Au2 Ni1 Zn3, thin (101)-oriented layer, thickness t ≈ 9 Å (ordered-cell indices), Pd substitution at the outermost Au sites; r²SCAN; theoretical bandgap 0.0 eV
(110)-oriented Sc4 Zr1 surface in I4/m, #87, film 5.1 angstroms in thickness; HSE06; theoretical bandgap 0.0 eV
(101)-oriented Co3 Fe2 Mn1 surface in P4/mmm, #123, film 10.7 angstroms in thickness; HSE06; theoretical bandgap 0.0 eV
B2 Ga1 P2 Sb1 in P3m1, #156; r2SCAN+D4; theoretical bandgap 0.4 eV
ordered ZrS₀.₅Se₁.₅ in Pmn2₁, #31, 2D sheet, 4 monolayers; HSEsol; theoretical bandgap 0.9 eV
Pt2Ag, (11-20) film, about 12 Å thick ({110} on the underlying cubic axes), with Li for the outermost Ag; HSE06; theoretical bandgap 0.0 eV
CaBi2F8 in I4/mmm; r²SCAN; theoretical bandgap 4.3 eV
(110)-oriented Ba1 Ca1 In1 Zn1 surface in F-43m, #216, film 11.1 angstroms in thickness; BEEF-vdW; theoretical bandgap 0.0 eV